{"compound": "freestanding (101)-oriented tetragonal ZrO2 (P42/nmc) thin film with a thickness of 5 cation layers", "system": "hkl for a 3.6 × 3.6 × 5.2 Å cell, ε_biax = +1.5%, bare", "method": "r2SCAN+rVV10", "remark": "not checked against measurements; it may have no barrier to the lower form; only metastable", "cation-plane spacing d(1–2), numbered from the outermost plane, mean of top and bottom [Å]": 2.875, "cation-plane spacing d(2–3), numbered from the outermost plane, mean of top and bottom [Å]": 2.904}
{"compound": "hydroxylated bixbyite Y2O3(111) (3.1 bridging OH per nm²) with adsorbed NH3", "system": "intact molecule, surface coverage 0.52 nm^-2", "method": "RPBE-D3//r2SCAN+rVV10", "remark": "not checked against measurements; a bond of the surface opens", "E_slab+ads − E_slab − E_ads,free [eV]": -0.77}
{"compound": "porous organosilicate glass (SiCOH) with two methyl groups to three Si (modelled as Si27C18O45H54)", "system": "reaction Si-O + HF → Si-F + H-O of one molecule with one Si-O bond, at one 1.63 Å bond picked as typical, with the attacked Si bonded to 3 O and 1 C, and the leaving O to 2 Si at an angle of 133° to the bond", "method": "r2SCAN on r2SCAN+rVV10 geometries", "remark": "barely checked against measurements; the glass is a bond-switching model; probably about 0.2 eV too low, to judge by coupled cluster on molecules", "saddle-point energy (isolated molecule + pristine glass taken as zero) [eV]": 1.00, "energy barrier relative to the most stable pre-reaction complex at the bond [eV]": 1.36}
{"compound": "rock salt AlN with Hf on 18.8% of the cation sites and compensating vacancies on 6.25% of the cation sites", "system": "stress-free, one quasi-random Al36Hf9N48 cell", "method": "r2SCAN+rVV10", "remark": "not checked against measurements", "a-axis lattice constant [Å]": 4.173}
{"compound": "clean W(110)", "system": "reaction [C4H7O]* + Hf(OtBu)4 → OtBu* + [C4H7O]Hf(OtBu)3* (Hf(OtBu)4 = tetrakis(tert-butoxo)hafnium) at a full inhibitor layer of butanal (bound by butanal → C4H7O* + ½ H2; 4.0 per nm²), cell footprint 1.48 nm²", "method": "r2SCAN+rVV10", "remark": "not checked against measurements; from a constrained structure, not a true saddle", "apparent activation energy relative to the separated reactants [eV]": 3.85, "activation barrier from the adsorbed state [eV]": 4.63}
{"compound": "amorphous In-Ga oxide (In:Ga = 1:5)", "system": "H atom (of a hydroxyl; nearest O at 0.995 and 1.69 Å; its O has Ga at 1.96 Å (which has 5 O), In at 2.15 Å (6 O)) at interstitial H (charge +1; as a hydroxyl; nearest metals Ga at 2.4 Å, Ga at 2.5 Å, In at 2.5 Å, Ga at 2.8 Å and Ga at 2.9 Å)", "method": "LAK on r2SCAN geometries", "remark": "such values missed their lab check, which had only other elements; a learned potential made the glass", "²H NMR quadrupolar coupling parameter C_Q [MHz]": 0.198, "EFG asymmetry parameter η": 0.12}
{"compound": "bare amorphous HfO2", "system": "etch step Cl2(g) → Cl (on 1 Hf and 1 O) + Cl (on 1 Hf) (Cl2 breaking its Cl-Cl bond), 1.19 nm² cell", "method": "r2SCAN+rVV10", "remark": "not checked against measurements; one patch of a glass that a learned potential made", "E_ads before reaction (negative = bound) [eV]": -0.83, "ΔE from the separated reactants to the product [eV]": -1.59}
{"compound": "diffusion of the interstitial N in bulk CsCl-type RhAl", "method": "DFT-PBEsol", "remark": "not checked against measurements", "energy barrier for migration [eV]": 0.12}